At the r²SCAN level, Ru diffusion along the Σ11 (113)[1-10] symmetric tilt grain boundary in fcc Rh (remark: this method missed its lab check; not relaxed in its magnetic state) shows a migration barrier of the pair of substitutional Ru and a vacancy on Rh sites (along [33-2]) of 1.97 eV.